Computed values

The O-H pair (O(As)–H(i)) in gallium(III) arsenide (charge +1, spin 1/2, about Cs symmetry, nucleus: As with 4 Ga at 2.45 Å, 6.09 Å from the atom with the most spin, mean of 2 alike) was studied in r2SCAN on HSE06 geometries (remark: this charge is never the stable one; the sign means little, as η is near 1), where its ⁷⁵As nuclear quadrupole coupling constant equals -3.65 MHz.